First-principles data

Q: What does SevenNet-l3i5 (machine-learned potential) give for Ga12Al6O2N13As3 (P31m) (middle impurity pair) (remark: doubtful: the cells may differ in a second way, such as a distortion that only some of them made, so their differences needn't come from the stated change)?
A: The interaction energy of the pair (negative for attraction) is -0.268 eV.

Q: What does PBEsol+D3 give for CdIn7Se8 (Pm) (middle impurity pair) (remark: doubtful: it includes the strain energy of another functional's geometry)?
A: The interaction energy of the pair (negative for attraction) is 0.213 eV.

Q: What does MS0 give for Ta2Mo2SSe6I (Cm) (middle impurity pair) (remark: doubtful: it includes the strain energy of another functional's geometry)?
A: The interaction energy of the pair (negative for attraction) is 0.174 eV.

Task: estimate the PET-OMAD-S (machine-learned potential) result for Ir8SiO15 (P1) (middle impurity pair).
Answer: interaction energy of the pair (negative for attraction) -0.563 eV

Task: estimate the PET-OMat-S (machine-learned potential) result for Cu6As2PS7 (P1) (near configuration).
Answer: interaction energy of the pair (negative for attraction) -0.110 eV

Q: What does MS0 give for NaGa5S9 (P1) (widely separated impurity pair) (remark: doubtful: it includes the strain energy of another functional's geometry)?
A: The interaction energy of the pair (negative for attraction) is 1.460 eV.

Task: estimate the HISS result for Be6Nb8V (P1) (near configuration) (remark: doubtful: it includes the strain energy of another functional's geometry).
Answer: interaction energy of the pair (negative for attraction) 0.357 eV

Task: estimate the PET-MAD-S 1.6 (machine-learned potential) result for Hf3Zr9Mo3C13F2 (P1) (near configuration) (remark: doubtful: the cell, or its vacuum, may be too small for this result).
Answer: interaction energy of the pair (negative for attraction) 1.658 eV

Q: What does DFT-HSE06 give for SnBGe10 (P1) (middle pair) (remark: doubtful: it includes the strain energy of another functional's geometry)?
A: The interaction energy of the pair (negative for attraction) is -0.026 eV.

Task: estimate the DFT (LDA) result for Hf13Re2Te10 (P1) (near configuration) (remark: doubtful: it includes the strain energy of another functional's geometry).
Answer: interaction energy of the pair (negative for attraction) 1.566 eV

Task: estimate the PBE0 result for Mg6W3O14N (P1) (widely separated impurity pair) (remark: doubtful: it includes the strain energy of another functional's geometry).
Answer: interaction energy of the pair (negative for attraction) 0.343 eV

Task: estimate the SCAN+rVV10 result for Hf5CdSi4 (P4/m) (middle pair) (remark: doubtful: it includes the strain energy of another functional's geometry).
Answer: interaction energy of the pair (negative for attraction) -0.151 eV